Formula  Space group  Method  Result
Y4BiSb2As  P2/m  r²SCAN+rVV10  number of electrons in occupied 4d states per Y atom 2.0; number of electrons in occupied 6s states per Bi atom 1.6; DOS-weighted average of E − EF over occupied Bi 6s states -10.89 eV; number of electrons in occupied 6p states per Bi atom 3.8; DOS-weighted average of E − EF over occupied Bi 6p states -2.25 eV; number of electrons in occupied 5s states per Sb atom 1.5
Na6CdO4  P42/nmc  r2SCAN meta-GGA  Bader volume averaged over Na sites 9.0 Å³; Bader volume averaged over Cd sites 21.3 Å³; Bader volume averaged over O sites 20.6 Å³
KMgCoCl5  C2/c  r²SCAN+U+rVV10  mean atomic volume 25.0 Å³ per atom
AlSiP  R3m  r2SCAN meta-GGA  K/μ 1.64; vl 8.41 km/s; transverse acoustic velocity 4.88 km/s; vm 5.42 km/s; θ_Debye 589 K; minimum lattice thermal conductivity 1.3 W m-1 K-1